{"formula": "Ca2AgBiS4", "sg": "P2/m", "xc": "DFT (r2SCAN)", "mean distance from the S site to its 6 nearest neighbours [Å]": 2.842}
{"formula": "SrCa4MgS6", "sg": "C2/m", "xc": "hybrid DFT (HSE06)", "mean distance from the S site to its 6 nearest neighbours [Å]": 2.844}
{"formula": "ordered Sn0.375Ge0.625S", "sg": "Cm", "xc": "DFT-PBEsol", "mean distance from the S site to its 6 nearest neighbours [Å]": 2.758}